First-principles data

We ran DFT-PBEsol on a Na atom occupying a vanadium lattice site in AlB2-type vanadium diboride (on 1 of 8 sublattice sites) and found that its ΔE_sub is 3.87 eV.
When orthorhombic LaZrCu (Cmcm) is calculated with r2SCAN+SOC, the electronic density of states near the Fermi level (within about 0.2 eV) is 0.938 states/eV per atom.
When a neutral Ge-on-Rh antisite in triclinic Y3RhGe3 (P-1) (calculated in a cell of 28 atoms) is calculated with DFT-r2SCAN, the electronic density of states near the Fermi level (within about 0.4 eV) is 0.501 states/eV per atom.
We ran HSE06@PBE on monoclinic In3GaSe4 (Pm) and found that its calculated lowest direct bandgap is 1.057 eV.
We ran vdW-DF on a (0001)-oriented trigonal Ir2Rh surface (P-3m1) (6.6 Å thick film) and found that its electronic density of states near the Fermi level (within about 0.2 eV) is 1.601 states/eV per atom.
We ran DFT-HSE06 on a neutral Ca vacancy in Ca2ScRh7P3 (I-4m2) (26-atom cell) and found that its electronic density of states near the Fermi level (within about 0.4 eV) is 0.444 states/eV per atom.
When monoclinic TaNb3N4O4 (C2) is calculated with DFT-PBEsol, the CBM effective mass is 0.35 m₀.
When a (101)-oriented tetragonal Li4SSe surface (P4/mmm) (16.7 Å thick film) is calculated with WC, the calculated band gap is 3.04 eV.
We ran DFT-r2SCAN on a Mo atom occupying an Y lattice site in tetragonal yttrium tetraboride (P4/mbm) (on 1 of 8 sublattice sites) and found that its electronic density of states near the Fermi level (within about 0.4 eV) is 0.151 states/eV per atom.
When a neutral Ge monovacancy (5-fold site) in tetragonal Ca2Cu4AlGe3 (P-4m2) (relative to the pure elements, supercell of 30 atoms) is calculated with DFT-HSE06 (remark: doubtful: it includes the strain energy of another functional's geometry), the energy of formation is 1.75 eV.
We ran PET-OMAD-S (machine-learned potential) on rhombohedral In3Bi3Se8 (R-3m) and found that its ΔEf is -0.38 eV per atom.
When orthorhombic MnFe4Ni2Ga (Amm2) is calculated with PET-OMat-S (machine-learned potential), the ΔEf is -0.04 eV per atom.
When a (001)-oriented orthorhombic Ti5Co6Zn surface (Immm) (12.4 Å thick film) is calculated with DFT-r2SCAN (remark: doubtful), the surface energy is 2.60 J/m².
We ran DFT-r2SCAN on a Si atom occupying a Ge lattice site in cubic SrLaAuGe (F-43m) (on 1 of 8 sublattice sites) and found that its a is 7.581 Å, its average distance from the impurity site to the 8 nearest atoms is 3.273 Å and its ΔV/V (per-atom volumes) is -0.092 %.
When a Sb atom occupying a S lattice site in monoclinic silver sulfite (P21/c) (on 1 of 8 sublattice sites) is calculated with DFT-r2SCAN, the a is 4.607 Å, the unit-cell parameter b is 7.978 Å, the cell parameter along the c axis is 10.43 Å, the average distance from the impurity site to the 3 nearest atoms is 1.934 Å and the ΔV/V (per-atom volumes) is 1.327 %.
We ran DFT-HSE06 on tetragonal Hf5Fe4Cu (P4/mmm) (remark: doubtful: it includes the strain energy of another functional's geometry) and found that its ΔEf is 0.07 eV per atom.
When an ultrathin sheet of monoclinic HfSSe (C2/m) (3-layer) is calculated with DFT-r2SCAN, the CBM depth below vacuum is 5.12 eV.
When a (001)-oriented monoclinic ZrTaO4 surface (P21/c) (10.5 Å thick film) is calculated with DFT-HSE06, the CBM depth below vacuum is 3.32 eV.
When a (100)-oriented orthorhombic cobalt monogermanide surface (Pnma) (5.4 Å thick film) is calculated with BEEF-vdW, the net magnetic moment μ is 0.57 Bohr magnetons per atom.
We ran HISS on a (10-10)-oriented hexagonal MgCu3Ga2 surface (P63/mmc) (7.2 Å thick film) (remark: doubtful: it includes the strain energy of another functional's geometry) and found that its surface energy is 1.36 J/m².
When In substituting for Mn in K2MnCl4Br2 (I4/mmm) (1 in 4) is calculated with DFT-r2SCAN (remark: doubtful: the moment doesn't fit the electron count, so bands are partly filled on this k-mesh), the cell spin magnetic moment is 9.328 Bohr magnetons and the max. atomic spin moment ms is 3.061 Bohr magnetons.
When a C atom occupying a N lattice site (next to 4 Al) in trigonal WMoAl2N4 (P3m1) (on 1 of 16 sublattice sites) is calculated with DFT-r2SCAN, the a is 3.045 Å, the cell parameter along the c axis is 11.23 Å, the average distance from the impurity site to the 4 nearest atoms is 1.864 Å and the ΔV/V (per-atom volumes) is 1.318 %.
We ran DFT-r2SCAN on an ultrathin sheet of monoclinic ZrSnS2Se2 (Cm) (2-layer) (remark: doubtful) and found that its IP is 6.40 eV.
When a (11-20)-oriented trigonal CaSnTeO6 surface (P312) (5.3 Å thick film) is calculated with DFT-r2SCAN, the calculated lowest direct bandgap is 2.065 eV.